DFT results

HISS predicts that the (110) MgHfZrPd surface [#99] (13.8 Å film) (remark: doubtful: it includes the strain energy of another functional's geometry) has a surface energy of 1.72 J/m^2.
r2SCAN meta-GGA gives the (010) PbSnSTe surface [#8] (4.3 Å film) a surface energy of 0.17 J/m^2.
MACE-MPA-0 (machine-learned potential) predicts that the (100) CsCo2P2 surface [#139] (3.6 Å film) has a surface energy of 0.99 J/m^2.
vdW-DF2 gives the (11-20) IrRhNi2Al4 surface [#166] (8.3 Å film) (remark: doubtful: it includes the strain energy of another functional's geometry) a surface energy of 0.91 J/m^2.
PBEsol+D3(BJ) predicts that the (110) In3Se2S2 surface [#12] (3.7 Å film) (remark: doubtful: it includes the strain energy of another functional's geometry) has a surface energy of 0.64 J/m^2.
HISS predicts that the (110) surface of Heusler YCu2In [Fm-3m] (6.9 Å film) (remark: doubtful: it includes the strain energy of another functional's geometry) has a surface energy of 1.34 J/m^2.
DFT (PBEsol) gives the (110) ordered LaGa0.8Al0.2 surface [#123] (10.5 Å film) a surface energy of 0.92 J/m^2.
DFT-LDA predicts that the (100) LaCuIrGe2 surface [#119] (4.2 Å film) (remark: doubtful: it includes the strain energy of another functional's geometry) has a surface energy of 1.27 J/m^2.
PET-OMat-S (machine-learned potential) predicts that the (110) surface of K2NiO2 [I4/mmm] (11.1 Å film) has a surface energy of 0.20 J/m^2.
HSE06 hybrid DFT gives the (100) surface of Ti2NbPd8 [C2/m] (13.2 Å film) (remark: doubtful: it includes the strain energy of another functional's geometry) a surface energy of 2.08 J/m^2.
GAM gives the (001) surface of VAlF5 [Immm] (11.3 Å film) (remark: doubtful: it includes the strain energy of another functional's geometry) a surface energy of 0.96 J/m^2.
r²SCAN+rVV10 gives the (110) LaCoPdP2 surface [#129] (8.2 Å film) a surface energy of 1.56 J/m^2.